First-principles data

Compound	Space group	Theory	Result
tetragonal Fe₂GaB₂ (112)	I4₁/amd	r2SCAN	surface energy per unit area 1.83 J/m2
monoclinic Y₅Ge₄Se₁₄ (001)	C2/m	r2SCAN+rVV10	WF 6.50 eV